[r2SCAN+rVV10] GeIn2Te4 [No. 160], Br at the Te position (Br_{Te}) (next to 3 Ge and 3 In), 25% Br: density of states within about 0.4 eV of the Fermi energy = 0.305 states/eV per atom
[DFT (PBEsol)] AgTePS [No. 9]: theoretical largest gap near E_F = 0.341 eV, theoretical E_gap (HOMO-LUMO) = 0.341 eV
[r2SCAN+rVV10] Ga3SeS2 [No. 12]: ΔE_f = -0.77 eV/atom
[MS2] Ge3Si7 [Cm]: theoretical largest gap near E_F = 0.923 eV, theoretical E_gap (HOMO-LUMO) = 0.923 eV; vs experimental value: Si0.70Ge0.30 (alloy, amorphous): optical gap 1.5 eV (film, hydrogenated (a-Si1-xGex:H))